DFT results

According to transition-state theory on rev-vdW-DF2//r²SCAN+rVV10, the reaction O-AlEt(OH)* + H2O → O-Al(OH)2* + C2H6 (co-reactant's ligand exchange; following O-H* + AlEt3 → O-AlEt2* + C2H6 and then O-AlEt2* + H2O → O-AlEt(OH)* + C2H6; the grafted Al is bonded to one O and one OH of the surface) on low-cristobalite SiO₂(101) carrying 4.9 single (Q³) SiOH groups per 100 Å² (slab area 1.63 nm² per cell) (remark: r2SCAN+rVV10 missed its lab check on barriers) has a log10(k_f/s⁻¹) at 400 °C starting from the adsorbed pre-reaction complex of 3.9.